- Ti4NbCu3 (P4/mmm): DFT-PBEsol E<sub>f</sub> -0.03 eV atom⁻¹
- ZrWS3Se (P3m1): SCAN+rVV10 V/N 20.8 Å^3/atom
- Yb<sub>2</sub>BiTe (R-3m): DFT-PBEsol (remark: without LO-TO splitting) highest Γ-point phonon frequency 121 cm⁻¹
- HfV<sub>2</sub>C<sub>2</sub> (R-3m): RPA@r²SCAN E<sub>f</sub> -0.60 eV atom⁻¹
- Cs4Br3I (Cmmm): DFT-PBEsol V/N 48.8 Å^3/atom
- Ta<sub>2</sub>Co (I4/mcm), (001) plane strained biaxially by -1%: DFT-r2SCAN theoretical VBM–CBM gap 0.00 eV; vs lab value: unstrained Ta2Co (C16, I4/mcm): band gap 0 eV (a metal, no gap)
- Cs<sub>2</sub>AuF (R-3m): DFT-PBEsol conduction-band effective mass 0.42 m_e
- NbSi (Pm-3m): WC density of states within about 0.2 eV of the Fermi energy 0.798 states/eV per atom, mean magnitude of the group velocity on the Fermi surface 4.766 10⁵ m/s
- YPd<sub>2</sub>Al<sub>3</sub> (P6/mmm): DFT-r2SCAN V/N 17.4 Å^3/atom
- Si<sub>4</sub>CGe<sub>3</sub> (Amm2), at a pressure of 12 GPa: SevenNet-0 (machine-learned potential) (remark: doubtful: it relaxed to a cell whose proportions differ from the given one's by over 8%) V/N 16.5 Å^3/atom
- Be<sub>2</sub>Sn<sub>2</sub>BiSb<sub>3</sub> (C2): SCAN (remark: doubtful: the gap is so narrow that the bands may be crossed or inverted) theoretical lowest direct band-gap energy E<sub>dir</sub> 0.281 eV
- Al<sub>6</sub>WO<sub>12</sub> (R-3), at a pressure of 4 GPa: DFT-r2SCAN theoretical lowest direct band-gap energy E<sub>dir</sub> 3.688 eV